DFT results

monoclinic Ag3Hg2 [C2/m, monoclinic], constrained to the Au2Ag3 lattice by r²SCAN (remark: without LO-TO splitting) → maximum zone-center phonon frequency (no LO-TO splitting) 154 cm^-1
tetragonal ScLaP [I4/mmm, tetragonal] by r²SCAN (remark: without LO-TO splitting) → maximum zone-center phonon frequency (no LO-TO splitting) 267 cm^-1
tetragonal GaAu2BaGe [I-4m2, tetragonal], -2.25% equibiaxial strain in (110) by r²SCAN (remark: without LO-TO splitting) → maximum zone-center phonon frequency (no LO-TO splitting) 173 cm^-1
tetragonal Mg3Ir2Rh [P4/mmm, tetragonal], constrained to the RhNi2Mg3 lattice by r²SCAN (remark: without LO-TO splitting) → maximum zone-center phonon frequency (no LO-TO splitting) 362 cm^-1
trigonal ordered In0.25Ga0.625Al0.125As [P3m1, trigonal] by PBEsol (remark: without LO-TO splitting) → maximum zone-center phonon frequency (no LO-TO splitting) 361 cm^-1
Ca4GaP [P4/mmm] by PET-MAD-S 1.6 (machine-learned potential) (remark: without LO-TO splitting) → maximum zone-center phonon frequency (no LO-TO splitting) 206 cm^-1
YVOSe2 [C2/m], at 10 GPa by PBEsol (remark: without LO-TO splitting) → maximum zone-center phonon frequency (no LO-TO splitting) 517 cm^-1
BaMgAg2V2O8 [P-3] by PET-OMAD-S (machine-learned potential) (remark: without LO-TO splitting) → maximum zone-center phonon frequency (no LO-TO splitting) 856 cm^-1